| Compound | Functional | Remark | log10 of the doping limit per cubic centimeter |
|---|---|---|---|
| niobium-doped WS$_2$ with a dopant concentration of 10^17 cm⁻³, grown at 900 °C and anion share 0.75 | Our DFT code (r²SCAN) | in holes, at the solubility limit | 20.71 |
| beryllium-doped BP with a dopant concentration of 10^18.6 cm⁻³, grown at 1100 °C and anion share 0.4 | VASP (PBEsol with hybrid band edges) | in holes, at the solubility limit | 18.79 |
| 200 °C-annealed SnS with a SnSe content of 10% and lithium doping of 10^19.42 cm⁻³ (growth conditions: 200 °C, anion share 1, 10^−1.5 bar hydrogen) | Our DFT code (r²SCAN) | hydrogen from H2 or its compound with the anion, whichever gives it the lower chemical potential; in holes, at the solubility limit | 19.83 |
| 4H polytype of SiC containing 10^18.6 Ga dopant atoms/cm³ after growth at 1600 °C with anion share 1 | HSE06 defect energies in mass action | in holes, at the solubility limit | 16.61 |
| SnS–SnSe alloy (30% SnSe) doped with Na to 10^18.4 cm⁻³ and grown at 350 °C at anion share 1 | VASP (PBEsol) | in holes, at the solubility limit | 20.27 |
| WSe2, doped with 10^19 cm⁻³ Nb, grown at 1100 °C with anion share 0.75 | HSE06 defect energies with mass action | in holes, at the solubility limit | 21.03 |
| (Zn, Te)-codoped GaSe (10^18.05 and 10^20.7 cm⁻³, respectively) grown at 900 °C and an anion share of 0.8 | HSE06 defect energies in mass action | in holes, at the solubility limit | 16.30 |
| AlSb, doped with 10^19.3 cm⁻³ Be, grown at 900 °C with anion share 1 | VASP (PBEsol with hybrid band edges) | in holes, at the solubility limit | 19.59 |
| sodium-doped SnSe with a dopant concentration of 10^20.3 cm⁻³, grown at 700 °C and anion share 1 | Our DFT code (r²SCAN) | in holes, at the solubility limit | 20.68 |
| (Li, S)-codoped ZnTe (10^17.35 and 10^20.7 cm⁻³, respectively) grown at 770 °C and an anion share of 1 | HSE (33% exact exchange) defect energies in mass action | in holes, at the solubility limit | 19.52 |
| WSe$_2$–WS$_2$ alloy (35% WS$_2$) doped with Ta to 10^19 cm⁻³ and grown at 900 °C at anion share 0.6 | VASP (PBEsol with hybrid band edges) | in holes, at the solubility limit | 20.58 |
| sodium-doped SnS with a dopant concentration of 10^17 cm⁻³, grown at 300 °C and anion share 1 | VASP (PBEsol with hybrid band edges) | in holes, at the solubility limit | 19.70 |
| 4H-SiC crystal grown in hydrogen (10^−1 bar, 1700 °C, anion share 0.5) with Al incorporated at 10^17 cm⁻³ and then heat-treated at 1200 °C | VASP (PBEsol with hybrid band edges) | hydrogen from H2 or its compound with the anion, whichever gives it the lower chemical potential; in holes, at the solubility limit | 16.88 |
| niobium-doped MoSe$_2$ with a dopant concentration of 10^20.7 cm⁻³, grown at 900 °C and anion share 0.65 | VASP (PBEsol with hybrid band edges) | in holes, at the solubility limit | 20.56 |
| Si, doped with 10^16.7 cm⁻³ B, grown at 1100 °C | VASP (PBEsol with hybrid band edges) | in holes, at the solubility limit | 19.78 |
| BAs, doped with 10^19 cm⁻³ Be, grown at 900 °C with anion share 0.2 | VASP (PBEsol) | in holes, at the solubility limit | 19.87 |
| solid solution of 50% Si in Ge grown at 475 °C and containing 10^17.1 Ga dopant atoms per cm³ | VASP (PBEsol) | in holes, at the solubility limit | 20.08 |
| ZnTe, doped with 10^17.4 cm⁻³ Sb, grown at 920 °C with anion share 0.65 | VASP (PBEsol with hybrid band edges) | in holes, at the solubility limit | 17.37 |
| GaSb, doped with 10^18.2 cm⁻³ Zn, grown at 400 °C with anion share 0.6 and 10^−3 bar of hydrogen, annealed at 350 °C | VASP (PBEsol with hybrid band edges) | in holes, at the solubility limit | 20.01 |
| GaAs, doped with 10^20.7 cm⁻³ Zn, grown at 1000 °C with anion share 0.69 and 10^−1 bar of hydrogen, annealed at 550 °C | Our DFT code (r²SCAN) | in holes, at the solubility limit | 20.83 |
| beryllium-doped InP with a dopant concentration of 10^16.5 cm⁻³, grown at 1000 °C and anion share 0.7 | Our DFT code (r²SCAN) | in holes, at the solubility limit | 18.54 |
| zinc-doped GaAs with a dopant concentration of 10^19.55 cm⁻³, grown at 875 °C and anion share 0.45 | HSE (33% exact exchange) defect energies in mass action | in holes, at the solubility limit | 20.01 |
| GaAs–GaSb alloy (40% GaSb) doped with Be to 10^18.85 cm⁻³ and grown at 650 °C at anion share 0.5 | VASP (PBEsol with hybrid band edges) | in holes, at the solubility limit | 19.74 |
| BAs doped to 10^18.9 cm⁻³ with silicon, grown at 825 °C in 10^0 bar of hydrogen with the anion chemical potential a fraction 0 of the way from the anion-poor to the anion-rich limit, and subsequently annealed at 600 °C | Our DFT code (r²SCAN) | in holes, at the solubility limit | 18.97 |
| CdTe with 25% MgTe, doped with 10^17.5 cm⁻³ As, grown at 500 °C with anion share 0.4 | Our DFT code (r²SCAN) | in holes, at the solubility limit | 17.48 |
| MgTe–ZnTe alloy (45% ZnTe) doped with Li to 10^15.4 cm⁻³ and grown at 600 °C at anion share 1 | HSE (33% exact exchange) defect energies in mass action | in holes, at the solubility limit | 16.07 |
| GaAs doped to 10^19.6 cm⁻³ with beryllium, grown at 900 °C in 10^−1 bar of hydrogen with the anion chemical potential a fraction 0.5 of the way from the anion-poor to the anion-rich limit, and subsequently annealed at 725 °C | VASP (PBEsol) | in holes, at the solubility limit | 20.77 |
| 4H-SiC, doped with 10^19.3 cm⁻³ Al, grown at 2000 °C with anion share 1 | VASP (PBEsol with hybrid band edges) | in holes, at the solubility limit | 17.69 |
| 10^20.4 cm⁻³ Ga-doped silicon grown at a temperature of 900 °C | Our DFT code (r²SCAN) | in holes, at the solubility limit | 20.09 |
| zinc-doped InSe with a dopant concentration of 10^17.45 cm⁻³, grown at 650 °C and anion share 1 | Our DFT code (r²SCAN) | in holes, at the solubility limit | 17.19 |
| InAs with 47% GaAs, doped with 10^16.1 cm⁻³ Mg, grown at 750 °C with anion share 0.2 and 10^−1 bar of hydrogen, annealed at 400 °C | VASP (PBEsol) | in holes, at the solubility limit | 19.62 |
| phosphorus-doped CdTe with a dopant concentration of 10^17.9 cm⁻³, grown at 700 °C and anion share 0.1 | VASP (PBEsol) | in holes, at the solubility limit | 19.23 |